Simulation summary

* Mo(s) formation from MoO2Cl2(g) and 3 CH3CH(CH3)OH(g) with 3 CH3C(CH3)O(g), 2 HCl(g) and 2 H2O(g) as by-products: ωB97M-V with measured sublimation enthalpies (remark: this method missed its lab check) reaction enthalpy at 298 K 0.63 eV
* freestanding (111)-oriented HfO2 thin film 5 cation layers thick, cut from the ferroelectric orthorhombic Pca2_1 phase, polar axis c, with 1 NH3 taken up on each face per 45 Å² cell: r²SCAN on r²SCAN+rVV10 geometries (remark: not checked against measurements; sensitive to the arrangement of H) vacuum level at the polarization's positive face minus that at its negative face -1.98 eV
* an adlayer of atomic C on Ru(0001), 1.02 nm² cell: rev-vdW-DF2 work function (7.9 per nm²) 5.97 eV, mean Bader charge per adsorbate (7.9 per nm²) -0.52 e, work function (9.8 per nm²) 5.98 eV, mean Bader charge per adsorbate (9.8 per nm²) -0.47 e, work function (11.8 per nm²) 5.95 eV, mean Bader charge per adsorbate (11.8 per nm²) -0.43 e
* InGaZnO4 in the amorphous phase, O atom (bonded to 2 Ga and 2 Zn; 3.59 Å from the defect) at interstitial H (charge -1; as a hydroxyl; nearest metals Zn at 2.3 Å, Ga at 2.5 Å, Zn at 2.8 Å, Ga at 2.9 Å and Ga at 3.2 Å): LAK on r²SCAN geometries (remark: such values missed their lab check; a learned potential made the glass; it may ionize in a larger cell; metals trap two of the electrons, and in HSE06 such forms are almost never as stable as charge +1; includes a lasting rearrangement of the glass) quadrupole coupling C_Q of ¹⁷O -2.65 MHz
* gas-phase reaction SnCl3Br → SnCl3 + Br: ωB97M-V//PBE0-D3(BJ) bond dissociation enthalpy at 298 K 286.9 kJ/mol, Gibbs energy of reaction at 298 K and 1 bar 246 kJ/mol, Gibbs energy of reaction at 500 K and 1 bar 217 kJ/mol, Gibbs energy of reaction at 700 K and 1 bar 188 kJ/mol
* the gas-phase dissociative electron attachment e⁻ + iPrNH2 → CH3CH(CH2)NH2 + H⁻, parent molecule: isopropylamine: r²SCAN-D4//ωB97X-D3(BJ) (remark: not checked against measurements) thermochemical threshold energy at 0 K 3.43 eV
* gas-phase reaction CoCp(CO)2 + NH3 → Co(NH2)(CO)2 + CpH: PBE0-D3(BJ)//ωB97M-V (remark: not checked against measurements; the products need a change of spin; the barrier from the reactants' complex may be much higher) activation enthalpy at 298 K (one step, from separated reactants) 176.8 kJ/mol
* the gas-phase ion-pair formation e⁻ + SiCl2(OMe) → SiCl(OMe)⁺ + Cl⁻ + e⁻: r²SCAN-D4//ωB97X-D3(BJ) (remark: not checked against measurements) thermochemical threshold energy at 0 K 8.27 eV
* amorphous indium gallium zinc oxide with an atomic ratio of In:Ga:Zn = 5:1:3, O atom (bonded to 3 In and 1 Zn; 2.83 Å from the defect) at interstitial H (charge +1; as a hydroxyl; nearest metals Zn at 2.3 Å, Zn at 2.6 Å, In at 2.6 Å, In at 2.6 Å and Ga at 2.8 Å): HSE06 on r²SCAN geometries (remark: such values missed their lab check; a learned potential made the glass) quadrupole coupling C_Q of ¹⁷O -1.87 MHz
* a 6-atom Sb cluster on monolayer WSe2, lowest flat-lying form: r²SCAN+rVV10 (remark: the flat form isn't level) shortest Sb-Sb distance within the cluster 2.66 Å, shortest distance to a surface Se atom 3.44 Å, net Bader charge on the cluster 0.11 e, net Hirshfeld spin moment on the cluster 0.2 μB, adhesion energy against the free cluster frozen in this shape (positive if bound) 1.06 eV
* hydroxylated anatase TiO2(001) with 4.7 terminal OH/nm², reaction O-H* + O-Ti(OiPr)3* → (O)2Ti(OiPr)2* + iPrOH (later ligand exchange; following O-H* + Ti(OiPr)4 → O-Ti(OiPr)3* + iPrOH; the grafted Ti is bonded to one O and one OH of the surface), 1.28 nm² cell: transition-state theory on HSE06-D3(BJ)//r²SCAN+rVV10 (remark: r2SCAN+rVV10 missed its lab check on barriers; the products lie above the transition state) log10 of the rate constant of crossing the barrier in s⁻¹ (100 °C) 11.7, log10 of the rate constant of crossing the barrier in s⁻¹ (200 °C) 12.0, log10 of the rate constant of crossing the barrier in s⁻¹ (300 °C) 12.1
* a-SiO2 (normal density, bond-switching model), one N2 molecule, at one cell's lowest site, centred 3.13 Å from the nearest atom of the undisturbed glass, closest contact N to O 3.05 Å: r²SCAN on r²SCAN+rVV10 geometries (remark: not checked against measurements; the glass is a bond-switching model) solution energy (from the free gas, negative if bound) -0.06 eV
* transfer of one H atom from adsorbed cyclo[CH2CHCHCHCHCH] to the W(110) surface to leave adsorbed C6H6: rev-vdW-DF2 (remark: this method missed its lab check) activation barrier from the adsorbed reactant 0.08 eV
* the aqueous equilibrium [Cu(C2O4)(H2O)]⁻ ⇌ [Cu(C2O4)(OH)]²⁻ + H⁺, ligand, in any protonation state: oxalate: r²SCAN-D4/SMD//B3LYP-D4 with no outer waters and a literature proton hydration energy (remark: the same calculation in ωB97M-V/SMD missed its lab check; the method's mean absolute error on like measurements is 4.0 log units) pKa at 25 °C 10.1
* 2×1-reconstructed (100) face of silicon with one hydrogen atom chemisorbed on every dimer atom, band of the bend of SiH bonded to three Si (2 modes per cell) at the reacting site before the step Si-H* + Hf(NEtMe)4 → Si-NEtMe* + HfH(NEtMe)3, 1.2 nm² cell: rev-vdW-DF2 harmonic wavenumber (intensity-weighted mean) 592 cm-1
* an intermediate of the gas-phase ligand exchange AlCl3 + Al(CH3)3 → Al(CH3)Cl2 + Al(CH3)2Cl, singlet, with both the old and the new bonds: r²SCAN-D4//ωB97X-D3(BJ) (remark: not checked against measurements) enthalpy at 298 K relative to the separated reactants -129.9 kJ/mol
* acetylacetone (enol) adsorbed on Ge(100)-(2×1), with one Cl on each dimer atom, coverage 0.78 per nm², intact: r²SCAN+rVV10 shortest nonbonded distance from adsorbate C to surface Cl 3.16 Å
* amorphous Ta2O5 with 4.7 OH per nm², reaction O-H* + Ru(EtCp)2 → O-Ru(EtCp)* + EtCpH (Ru(EtCp)2 = bis(ethylcyclopentadienyl)ruthenium) at a full inhibitor layer of acetylacetone (enol) (bound by Hacac + OH* → C5H7O2* + H2O; 3.1 per nm²), less one molecule per cell,, 1.27 nm² cell: optB88-vdW//r²SCAN+rVV10 (remark: not checked against measurements; a lower path may exist; one patch of a glass that a learned potential made; the slab has a lower form) transition-state energy (relative to the separated reactants) 0.94 eV, activation barrier (from the adsorbed state) 2.31 eV, shift of the transition-state energy by the inhibitor (inhibited less uninhibited surface, each at its best site) 1.10 eV
* tetragonal Pd5CdSe [P4/mmm], r2SCAN structure: r2SCAN ballistic conductance per area (across the (001) plane) 0.291 ×10¹⁵ S/m², ballistic conductance per area (across the (100) plane) 0.297 ×10¹⁵ S/m², ballistic conductance per area (across the (110) plane) 0.304 ×10¹⁵ S/m², ballistic conductance per area (across the (101) plane) 0.314 ×10¹⁵ S/m², ballistic conductance per area (across the (111) plane) 0.308 ×10¹⁵ S/m²
* InP (F-43m) with Mg on 6.25% of the In sites (1.2×10²¹ cm⁻³), periodic array of neutral dopants, at the undoped r2SCAN+rVV10 lattice: r2SCAN (remark: not checked against measurements) mean linear lattice strain if the cell were freed -0.145 %, linear lattice strain per dopant density -1.18 Å³, theoretical change in the band gap from the dopants' lattice strain alone 0.025 eV
* bare C54-TiSi2(001) versus methylated amorphous SiO2 (a model of SiOCH), with 2.8 Si-CH3 and 1.4 OH per nm², initial uptake of tricarbonyl(2,3-dimethylbutadiene)ruthenium with no inhibitor, precursor at 10 Pa: transition-state theory on optB88-vdW//r²SCAN+rVV10 (no better than guessing on published processes) (remark: r2SCAN+rVV10 missed its lab check on sticking probabilities; first steps on ideal surfaces, not a film's selectivity; one patch of a glass that a learned potential made; the slab has a lower form; the slab may have a lower form; this approach missed its lab check on selectivity; uptake on SiOCH may be too low; uptake on TiSi2(001) may be too high) log10 of the uptake rate on TiSi2(001) over that on SiOCH (150 °C) 10.5
* gaseous SO2F2, name: sulfuryl fluoride: B2GP-PLYP-D3(BJ)//ωB97X-D3(BJ) (remark: not checked against measurements) vertical ionization energy 13.59 eV, adiabatic ionization energy 12.99 eV, anion vertical detachment energy 4.18 eV
* glassy phosphosilicate network of composition Si32P4O74 with 0.125 P atoms per Si, one CO2 molecule: PBE0-D3(BJ) on r²SCAN+rVV10 geometries (remark: not checked against measurements; the glass is a bond-switching model; in some cells what the saddle joins is unconfirmed, or the barrier is only a lower bound for its path) barrier to permeation (highest point of the easiest path through the glass, relative to the free gas, median over 5 cells) 0.77 eV, barrier to diffusion (highest point of the easiest path through the glass, relative to the lowest site, median over 5 cells) 1.18 eV
* SiH3SiHSiH3* → SiH3SiH* + SiH3* on Si-terminated NiSi2(111): rev-vdW-DF2 (remark: this method missed its lab check) activation barrier from the adsorbed reactant 0.50 eV
* isolated neutral Cr–Mn diatomic system, lowest electronic state found, classical scattering by the repulsive part of the potential, by centre-of-mass energy: scalar-relativistic LDA (remark: not checked against measurements) momentum-transfer cross section (at 100 eV) 2.74 Å², momentum-transfer cross section (at 300 eV) 1.75 Å², momentum-transfer cross section (at 1000 eV) 0.986 Å², momentum-transfer cross section (at 3000 eV) 0.508 Å²
* gas-phase reaction Hf(NH2)3(NMe2) → Hf(NH2)2(NMe2) + NH2: r²SCAN-D4//PBE0-D3(BJ) (remark: not checked against measurements; a structure keeps a stray imaginary mode) bond dissociation enthalpy at 298 K 416.9 kJ/mol
* TiN [Fm-3m], free-standing 0.42 nm thick (100) film, 2 atomic layers, 300 K, current along [011]: PBEsol on rescaled r²SCAN geometries (remark: not checked against measurements) ballistic conductance per width 7.47 G₀/nm, ballistic conductance per cross-sectional area 1.38 ×10¹⁵ S/m², ratio to the bulk's ballistic conductance per area 1.08, ratio to the bulk's conductivity (at the same constant relaxation time) 0.919
* 2-atom tungsten cluster on the bare (0001) face of β-Si3N4, lowest form found, unreacted with the surface: PBEsol (remark: the same calculation in r2SCAN+rVV10 missed its lab check; an atom lies within the surface; rests on an intact structure that is metastable against reacting with the surface; the surface is metastable, as it has a lower form) binding energy per atom against isolated adatoms (positive if bound) 0.28 eV, energy to detach one atom as an isolated adatom 0.56 eV, energy per atom relative to the bulk metal 1.45 eV, binding energy per atom against free atoms (positive if bound) 7.70 eV
* thermal ALD of Ir on Ir(111) using Ir(Me-amd)(CO)2 and N2H4, doses: 10 Pa for 2 s then 100 Pa for 10 s, with 5 s purges, Me-amd: N,N'-dimethylacetamidinate: a mean-field microkinetic model on r²SCAN+rVV10//rev-vdW-DF2 (worse than guessing on published processes) (remark: this model missed its lab check; the model has no sink for the precursor's carbon, so any that stays limits growth; no sign that the precursor is stable; near this end, growth that counts as self-limited may still rise with the dose) highest temperature of the ALD window (scanned from 50 to 400 °C) 325 °C
* hydrogen loss from adsorbed HCN (HCN* → CN* + H*) on the Si/Ti-terminated C54-TiSi2(131) slab with bulk axes a < b < c: harmonic transition-state theory on optB88-vdW//rev-vdW-DF2 (remark: the same calculation in rev-vdW-DF2 missed its lab check on barriers; the surface itself rearranges) log10 of the forward rate constant in s⁻¹ (200 °C) 6.0, log10 of the forward rate constant in s⁻¹ (300 °C) 7.4, log10 of the forward rate constant in s⁻¹ (400 °C) 8.3
* gas-phase ion-pair formation e⁻ + Ru(iPrCp) → Ru⁺ + iPrCp⁻ + e⁻: ωB97M-V//ωB97X-D3(BJ) (remark: not checked against measurements; an atom's spin-orbit lowering may be too small) thermochemical threshold energy at 0 K 8.47 eV
* Y2MgGe2 [P4/mbm], r2SCAN structure: r²SCAN + spin-orbit coupling + Boltzmann transport with a constant mean free path (remark: not checked against measurements) transverse orbital magnetoresistance Δρ/ρ (averaged over three axes, with field times mean free path at 100 T nm) 2.9 %, transverse orbital magnetoresistance Δρ/ρ (averaged over three axes, with field times mean free path at 1000 T nm) 73 %, longitudinal orbital magnetoresistance Δρ/ρ (averaged over three axes, with field times mean free path at 100 T nm) 0.89 %, longitudinal orbital magnetoresistance Δρ/ρ (averaged over three axes, with field times mean free path at 1000 T nm) 16 %